{"formula": "Ti2PbC MAX phase", "case": "DFT-r2SCAN optimised crystal structure", "xc": "r2SCAN + Boltzmann transport with a constant relaxation time", "remark": "this method missed its lab check on Hall coefficients for a constant mean free path; so anisotropic that a polycrystal's value can lie far from the mean", "normal Hall coefficient at 295 K (low field along a, negative for n-type conduction) [×10⁻¹⁰ m³/C]": -5.32, "ordinary weak-field Hall coefficient at 295 K with the field along the c axis (negative for electron-like carriers) [×10⁻¹⁰ m³/C]": -2.10, "ordinary R_H at 295 K (low-field limit, directional average, negative if electron-like) [×10⁻¹⁰ m³/C]": -4.24}
{"formula": "HCl adsorbed on Si-terminated tetragonal MoSi2(112) precovered with 3.2 CH per nm²", "case": "lateral cell area: 1.24 nm²", "xc": "rev-vdW-DF2", "net adsorbate charge (Bader partitioning of the electron density) [e]": -0.08, "work-function difference between the surface with and without the adsorbate [eV]": 0.28, "highest unscaled harmonic adsorbate frequency ω_max [cm^-1]": 2491}
{"formula": "an O vacancy in amorphous In-Ga-Zn oxide (In:Ga:Zn = 1:2:1)", "xc": "HSE06 (relaxed in HSE06)", "remark": "a learned potential made the glass; probably too shallow; leaves out levels buried in the valence band", "standard deviation over sites of the occupied Kohn-Sham defect level, charge 0 [eV]": 0.30}
{"formula": "SiH2I2 on bare C54-phase TiSi2(001)", "case": "coverage 0.64 × 10¹⁴ cm⁻², molecular state", "xc": "r2SCAN+rVV10", "remark": "the thin slab distorts; the surface is metastable, as it has a lower form; at best metastable, as a reacted form is lower in r2SCAN+rVV10", "E_def(surface) [eV]": 0.06, "energy cost of distorting the adsorbate from its free geometry to its adsorbed geometry [eV]": 0.06, "interaction energy (E_int) of the distorted fragments, adsorbate and surface [eV]": -1.49, "dispersion component of the adsorption energy from the nonlocal correlation functional [eV]": -0.47, "ΔZPE of adsorption [eV]": -0.01, "highest harmonic ν̃ of the adsorbate [cm^-1]": 2231}
{"formula": "ordered Hf0.5Zr0.5O2", "sg": "Pc, No. 7", "case": "Zn substitutional on Hf, polar orthorhombic phase, alternating Hf/Zr (001) layers, charge state -2", "xc": "r²SCAN", "Bader partial charge q on one oxygen atom lying 2.0 Å from the defect center [e]": -1.30, "O Bader charge averaged over 2 atoms located 2.1 Å from the center of the defect [e]": -1.31, "Bader partial charge q on one oxygen atom lying 2.2 Å from the defect center [e]": -1.30, "Bader partial charge q on one oxygen atom lying 2.3 Å from the defect center [e]": -1.31, "Bader partial charge q on one oxygen atom lying 2.4 Å from the defect center [e]": -1.33, "Bader partial charge q on one oxygen atom lying 2.6 Å from the defect center [e]": -1.30}
{"formula": "AsH3/Ir(111), clean surface", "case": "coverage 0.98 × 10¹⁴ cm⁻², molecular state", "xc": "r2SCAN+rVV10", "remark": "at best metastable, as a reacted form is lower in r2SCAN+rVV10", "E_def(surface) [eV]": 0.10, "energy cost of distorting the adsorbate from its free geometry to its adsorbed geometry [eV]": 0.13, "interaction energy (E_int) of the distorted fragments, adsorbate and surface [eV]": -1.83, "dispersion component of the adsorption energy from the nonlocal correlation functional [eV]": -0.29, "ΔZPE of adsorption [eV]": 0.08, "highest harmonic ν̃ of the adsorbate [cm^-1]": 2235}
{"formula": "clean Co(0001) surface", "case": "surface Co atom (bonded to 9 Co, and to C of the adsorbate; 0.1 Å above the adsorbate-free surface's top heavy atom; one of 2 alike) beside reacted CoCp2 (split into C10H8Co (on Co) and 2 × H (on Co)), coverage = 1.19/nm2", "xc": "r2SCAN ΔSCF on r2SCAN+rVV10 geometries", "remark": "its lab check passed, but had no case like this; its calibration, in a metal, may not carry over; other products may be lower; about the mean of a spin-split line", "Co 2p3/2 binding energy (referenced to the Fermi level, calibrated to one measured line) [eV]": 778.47}
{"formula": "3C-SiC", "sg": "F-43m", "case": "H on C's site, charge +3, no free-carrier scattering, 1e20 defects/cm³", "xc": "r2SCAN + T-matrix and Boltzmann transport", "remark": "this method missed its lab check on dopants that give free carriers; the defect's scattering is probably a little low; rough, as an atom is too loosely held to be harmonic", "mean defect-induced phonon scattering rate at 2 THz [ns⁻¹]": 1.9, "mean defect-induced phonon scattering rate at 3 THz [ns⁻¹]": 18, "mean defect-induced phonon scattering rate at 4 THz [ns⁻¹]": 200, "mean defect-induced phonon scattering rate at 6 THz [ns⁻¹]": 190, "mean defect-induced phonon scattering rate at 8 THz [ns⁻¹]": 110, "mean defect-induced phonon scattering rate at 12 THz [ns⁻¹]": 100}
{"formula": "step in which adsorbed Mo(CH3)Cl3 and adsorbed H react to give adsorbed MoCl3 and adsorbed CH4 on Mo(110)", "xc": "RPBE//rev-vdW-DF2", "remark": "a bond is so stretched that an adsorbate may be little more than its pieces; probably too high; only an estimate, as no saddle converged; further bonds break past the saddle", "activation barrier with respect to the separately adsorbed reactants [eV]": 1.40}
{"formula": "bare α-Al2O3(0001)", "case": "O atom (bonded to H and C) of intact adsorbed HCOOH, coverage 0.73 per nm²", "xc": "r2SCAN on r2SCAN+rVV10 geometries", "remark": "at best metastable, as a reacted form is lower", "ground-state Bader charge of O [e]": -1.20}
{"formula": "LuNiAl4", "sg": "Cmcm, No. 63", "case": "structure optimized with r2SCAN, axes chosen so that b > c > a", "xc": "LAK", "ballistic conductance per unit area across the (001) plane [×10¹⁵ S/m²]": 0.511, "ballistic conductance per unit area across the (100) plane [×10¹⁵ S/m²]": 0.556, "ballistic conductance per unit area across the (010) plane [×10¹⁵ S/m²]": 0.287, "ballistic conductance per unit area across the (110) plane [×10¹⁵ S/m²]": 0.542, "ballistic conductance per unit area across the (101) plane [×10¹⁵ S/m²]": 0.554, "ballistic conductance per unit area across the (011) plane [×10¹⁵ S/m²]": 0.479}
{"formula": "β-Si3N4(0001) termination carrying 6.0 NH2 + 6.0 NH per nm²", "case": "Al atom (in AlCl2H5HfN3; bonded to 2 N and 2 Cl) of the adsorbed product of the step Hf-N-H* + AlCl3 → Hf-N-AlCl2* + HCl (earlier: HfCl4 binds at N-H and loses Cl as HCl, then NH3 replaces the grafted group's Cl with NH2, releasing HCl (three times)), coverage = 0.67/nm2", "xc": "r2SCAN on r2SCAN+rVV10 geometries", "remark": "the product may have lower forms", "ground-state Bader charge of Al [e]": 2.39, "QTAIM charge of Al in the presence of the core hole, including the hole's charge [e]": 2.63, "gain in QTAIM electron population of the adsorbate due to the core hole (exaggerates the charge transfer)": 0.17}
{"formula": "aqueous-phase Si–Si bond scission by water (aided by HF) in the Si(SiH3)F2-SiH3 cluster model of Si", "case": "3 additional explicit water molecules, 1 M etchant, associative mechanism", "xc": "DLPNO-CCSD(T)/CBS//B3LYP-D4 plus ωB97M-V/SMD solvation", "remark": "this method missed its lab check", "G(product complex) − G(separated reactants) at 25 °C [kJ mol⁻¹]": -88.3}
{"formula": "Cu + Ga system (two neutral atoms in free space)", "case": "lowest electronic state found, relative to the separated-atom limit", "xc": "scalar-relativistic CCSD(T)", "remark": "not checked against measurements", "interatomic potential energy U(r) at r = 1.6 Å [eV]": 3.763, "interatomic potential energy U(r) at r = 1.8 Å [eV]": -0.054, "interatomic potential energy U(r) at r = 2 Å [eV]": -1.587}
{"formula": "an adlayer of CH on Pt(111)", "case": "1.29 nm² cell", "xc": "r2SCAN+rVV10//rev-vdW-DF2", "remark": "the surface itself rearranges", "average formation energy per adsorbate at a coverage of 9.3 nm⁻², relative to gas-phase CH4 and H2 [eV]": 1.20, "average formation energy per adsorbate at a coverage of 11.7 nm⁻², relative to gas-phase CH4 and H2 [eV]": 1.37, "average formation energy per adsorbate at a coverage of 12.4 nm⁻², relative to gas-phase CH4 and H2 [eV]": 1.41}
{"formula": "(Mn_MoV_Se) pair in suspended monolayer 2H-MoSe2", "xc": "rev-vdW-DF2", "remark": "its spin or shape changed in this method; not checked against measurements", "binding energy for neutral pair from neutral constituents (positive if bound) [eV]": 0.76}
{"formula": "α-cristobalite SiO2(101) with 4.9 Q³ silanols/nm²", "case": "C atom (in a molecule with no bond to the surface; bonded to 3 H and C; one of 2 alike) of intact adsorbed acetylacetone (enol), coverage = 0.61/nm2", "xc": "r2SCAN+rVV10", "min. C-H bond distance [Å]": 1.09, "maximum bond distance r_max(C–H) [Å]": 1.10, "length of the C–C bond [Å]": 1.49, "perpendicular height above the outermost heavy atom of the adsorbate-free substrate [Å]": 1.3}
{"formula": "gaseous AsO2H", "case": "name: hydridodioxoarsenic", "xc": "ωB97M-V without VV10//ωB97X-D3(BJ)", "remark": "not checked against measurements", "mean electronic polarisability at zero frequency [Å^3]": 5.20}
{"formula": "bilayer of H-WSTe (S-W-Te from the bottom) on MoSe2 in AbA AcA stacking", "case": "stacking order: bottom → top, anions: uppercase, in-plane lattices: strained to match", "xc": "rev-vdW-DF2", "remark": "not checked against measurements; sensitive to the choice of valence shells", "relative stacking energy (AbA BaB set to zero) [meV per unit cell]": 74.29, "perpendicular distance between facing atomic planes of neighbouring layers [Å]": 3.657}
{"formula": "Mg single atom on suspended monolayer h-BN with a single V_N defect", "xc": "HSE06+rVV10 on r2SCAN+rVV10 geometries", "remark": "not checked against measurements", "energy barrier for penetration through the sheet from above, measured from the landing site [eV]": 3.35, "E_b(bottom→top) through the sheet, referenced to the landing site [eV]": 3.35}
{"formula": "water-induced Si–O bond rupture in the HSQ model compound SiH2(OH)–OSiH3 in aqueous media", "case": "model with 3 extra explicit waters, reacting associatively in pure water", "xc": "ωB97M-V/C-PCM//B3LYP-D4", "remark": "this method missed its lab check; in ωB97M-V/SMD it lies below a neighboring minimum, so is no barrier from that side", "free energy of TS1 with respect to the isolated reactants at 25 °C (Si–O formation with 2 H transfers) [kJ mol⁻¹]": 84.6, "Gibbs energy of the Si–O cleavage/H-transfer transition state TS2 at 25 °C relative to the reactants at infinite separation [kJ mol⁻¹]": 81.5}
{"formula": "Si-terminated HfSi(210) slab with HfI adsorbed (bulk axes b < c < a)", "xc": "r2SCAN+rVV10//rev-vdW-DF2", "remark": "the same calculation in rev-vdW-DF2 missed its lab check", "ΔE_f (vs. Hf(s), HI(g), H2(g)) [eV]": -1.34}
{"formula": "non-crystalline In–Ga–Zn oxide with [In]:[Ga]:[Zn] = 2:1:1", "case": "O atom (bonded to 1 Ga and 2 Zn; 3.32 Å from the defect) at interstitial H (charge -1; as a hydroxyl; nearest metals Zn at 2.5 Å, Zn at 2.6 Å, In at 2.6 Å, In at 2.8 Å and Ga at 2.8 Å)", "xc": "r²SCAN", "remark": "not checked against measurements; a learned potential made the glass; metals trap two of the electrons, and in HSE06 such forms are almost never as stable as charge +1; includes a lasting rearrangement of the glass; without the cell's charged background, about 0.2 eV higher per unit of positive charge; with the core hole its sign may differ", "initial-state contribution to the O 1s binding energy shift from the average over O atoms in the defect-free film [eV]": -0.49, "ΔE_B(O 1s, initial state) with respect to the same site in the defect-free cell [eV]": -0.16}
{"formula": "bare Ru(0001)", "case": "reaction [C4H9S]* + AlMe2(OiPr) → Me* + [C4H9S]AlMe(OiPr) (AlMe2(OiPr) = isopropoxodimethylaluminium) at a full inhibitor layer of butanethiol (bound by BuSH → C4H9S* + ½ H2; 5.7 per nm²), 1.57 nm² cell, gas at 10 Pa", "xc": "transition-state theory on optB88-vdW//r2SCAN+rVV10", "remark": "not checked against measurements; from a constrained structure, not a true saddle; with estimated vibrations", "log10 of the net turnover frequency in s⁻¹ at 150 °C, neglecting competing reactions": -24.2, "log10 of the net turnover frequency in s⁻¹ at 250 °C, neglecting competing reactions": -20.1, "log10 of the net turnover frequency in s⁻¹ at 350 °C, neglecting competing reactions": -17.2}
{"formula": "zinc-blende AlAs", "sg": "F-43m", "case": "Sn on As's site, charge -1, no free-carrier scattering, 1e20 defects/cm³", "xc": "r2SCAN + T-matrix and Boltzmann transport", "remark": "this method missed its lab check on dopants that give free carriers; the defect's scattering is probably a little low", "lattice contribution to the thermal conductivity at 200 K [W/m-K]": 61.9, "lattice contribution to the thermal conductivity at 400 K [W/m-K]": 34.7, "lattice contribution to the thermal conductivity at 600 K [W/m-K]": 24.5}
{"formula": "W substituting for Rh at the Σ3 (112)[1-10] symmetric tilt grain boundary in CsCl-type RhAl", "case": "most stable site, one solute atom per 0.87 nm²", "xc": "r²SCAN", "solute-to-nearest-Al distance for the W solute [Å]": 2.57, "solute-to-nearest-Rh distance for the W solute [Å]": 2.96, "Bader charge of the tungsten solute [e]": -2.40, "local magnetic moment of the W solute from Hirshfeld analysis [μB]": 0.00, "tungsten solute atomic volume from Voronoi analysis [Å^3]": 14.4}
{"formula": "clean Ta(110) surface", "case": "reaction MoOCl4 → MoOCl3* + Cl*, surface cell area 1.23 nm², p = 10 Pa", "xc": "transition-state theory on optB88-vdW//r2SCAN+rVV10", "remark": "r2SCAN+rVV10 missed its lab check on sticking probabilities; a lower, reacted state exists; an upper limit; no saddle was found", "log10 of the reaction probability per impingement at T = 250 °C": 0.0}
{"formula": "clean W(110) surface", "case": "bis(ethylbenzene)molybdenum adsorbed on a full inhibitor layer of (dimethylamino)trimethylsilane (bound by SiMe3(NMe2) → SiC5H14N* + ½ H2; 2.0 per nm²), less one molecule per cell,, surface cell area 1.48 nm², p = 10 Pa", "xc": "transition-state theory on optB88-vdW//r2SCAN+rVV10", "remark": "not checked against measurements; a structure isn't fully relaxed; with estimated vibrations", "log10 of the equilibrium site occupancy (fraction of sites) by the intact molecule at 250 °C, neglecting reactions": 0.0}
{"formula": "one Fe atom on free-standing monolayer 1H-MoSe2 with two Se vacancies, one in each face and as close as they can be", "xc": "HSE06+rVV10 on r2SCAN+rVV10 geometries", "remark": "not checked against measurements; assumes that the spin changes freely; leaving the opening costs more", "out-of-plane migration barrier through the layer from the landing site [eV]": 1.78}
{"formula": "polar orthorhombic (Pca21) HfO2 with La on 6.25% of the cation sites and Ta on 6.25% of the cation sites", "case": "relaxed lattice parameters and positions (zero stress), one Hf28La2Ta2O64 SQS, no configurational averaging", "xc": "r²SCAN", "remark": "not checked against measurements", "B_H [GPa]": 206, "Hill shear modulus, G_H [GPa]": 107}
{"formula": "gas-phase dissociative ionization e⁻ + TMCTS → C3H13O4Si4⁺ (SMILES C[SiH]1O[SiH]O[SiH](C)O[SiH](C)O1) (rearranged) + CH3 + 2 e⁻", "case": "parent molecule: 2,4,6,8-tetramethylcyclotetrasiloxane", "xc": "PBE0-D3(BJ)//ωB97X-D3(BJ)", "remark": "not checked against measurements", "thermochemical threshold at 0 K [eV]": 9.47}
{"formula": "the reaction Al(EtCp)Cl* → AlCl* + (EtCp)* on Al/Co-terminated CoAl(110)", "xc": "harmonic transition-state theory on rev-vdW-DF2", "remark": "this method missed its lab check on barriers", "log10 of the forward rate constant in s⁻¹ at 200 °C": 7.5, "log10 of the forward rate constant in s⁻¹ at 300 °C": 8.5, "log10 of the forward rate constant in s⁻¹ at 400 °C": 9.2, "base-10 logarithm of the per-site reverse rate constant in s⁻¹ at 300 °C and unit coverages": 8.5}